DFT results

[r2SCAN+rVV10] hexagonal La3ZnGaS7 (P6_3): formation enthalpy = -1.94 eV atom⁻¹
[r2SCAN+rVV10] monoclinic Pd3AuNb2Te12 (Pm): density = 7.96 g cm⁻³, energy above the convex hull of competing phases = 55 meV/atom, cohesion energy = 3.70 eV atom⁻¹, DOS at E_F = 0.54 per eV per atom
[a search for hops corrected in HSE06 (with a learned potential, which alone relaxed some or all structures)] Ni6V2O9 (P-31c), ion: Cu, by: interstitial, directions: 1: HSE06 migration barrier of interstitial Cu along the lowest-energy path = 3.40 eV
[r2SCAN+rVV10] Mg2Hg8SeS9 (C2): formation enthalpy = -0.49 eV atom⁻¹
[r2SCAN] cubic lead tungsten oxide (P2_13): net spin moment = 0.00 Bohr magnetons per atom
[optB86b-vdW] orthorhombic CsLiO (Pnma): density = 4.49 g cm⁻³, energy above the convex hull of competing phases = 42 meV/atom
[r2SCAN] tetragonal NaBi (P4/mmm): net spin moment = 0.00 Bohr magnetons per atom
[r2SCAN+D4] monoclinic silicon(IV) sulfide (P2_1/c): sliding barrier ΔE_slide = 1.11 meV/Å², interlayer slip barrier (harder-to-shear interface if there are two) = 1.11 meV/Å²
[r2SCAN] tetragonal CaTiAl4 (P4/nmm): modulus of elasticity in shear = 36 GPa, Young's modulus E = 90 GPa
[r2SCAN] orthorhombic Sc7HfV7O28(CO4) (Fmm2): net spin moment = 0.00 Bohr magnetons per atom
[r2SCAN] rhombohedral TaCN3 (R-3c): modulus of elasticity in shear = 138 GPa, Young's modulus E = 356 GPa
[r2SCAN] orthorhombic La4Ni3Ir (Pmm2): formation enthalpy = -0.41 eV atom⁻¹
[r2SCAN] monoclinic CuCdAlS3 (Cm): net spin moment = 0.00 Bohr magnetons per atom
[PBEsol] cubic Mg24Zn7TiS32 (Pm-3m): modulus of elasticity in shear = 52 GPa, Young's modulus E = 128 GPa
[r2SCAN+D4] orthorhombic bismuth sesquioxide (Pnma): formation enthalpy = -1.29 eV atom⁻¹ [experiment: Bi2O3 (P21/c): formation enthalpy -573.9 kJ/mol]
[r2SCAN] LaV2N4 (Cmcm): formation enthalpy = -1.10 eV atom⁻¹
[r2SCAN] α-NaFeO2-type SrHfN2: atomic volume = 14.2 Å3/atom
[r2SCAN] rhombohedral CoIr14Ga15Al (R3m): atomic volume = 13.9 Å3/atom
[r2SCAN] tetragonal Y4MgAs4Te (I4/mmm): atomic volume = 25.1 Å3/atom
[r2SCAN] orthorhombic Pt3Cu2Ga2 (Ibam): formation enthalpy = -0.43 eV atom⁻¹
[r2SCAN] monoclinic rubidium bichromate (C2/c): theoretical bandgap = 3.11 eV
[r2SCAN] monoclinic Cs2PtHfTe4 (P2/m): bulk modulus K = 23 GPa
[r2SCAN] GaSi2P3 (P4/m): density = 2.89 g cm⁻³, energy above the convex hull of competing phases = 119 meV/atom, cohesion energy = 3.90 eV atom⁻¹
[r2SCAN] trigonal Ac2MgSiN4 (P3_121): modulus of elasticity in shear = 75 GPa, Young's modulus E = 188 GPa
[r2SCAN] trigonal Mg2BeAsCl3 (P-3m1): net spin moment = 0.00 Bohr magnetons per atom
[PBEsol] cubic Ti2WNi(331) slab (Fm-3m), no spin: E_vac − E_F = 4.26 eV
[r2SCAN] tetragonal Cr4ZrN5(001) slab (I4/m): E_vac − E_F = 3.24 eV
[r2SCAN0] monoclinic Mg8WO4(SO4)7 (Cm): theoretical bandgap = 3.19 eV
[r2SCAN] spinel CuZr2S4(100) slab: H2 adsorption energy ΔE_ads in the molecular state from r2SCAN = -0.16 eV
[r2SCAN] orthorhombic MnFe4Si3 (Amm2): atomic volume = 11.6 Å3/atom
[HSE06+D3] hexagonal Mo17SiS36 (P-6m2): formation enthalpy = -0.89 eV atom⁻¹
[r2SCAN] tetragonal HfAgAsO (P4/nmm): atomic volume = 15.7 Å3/atom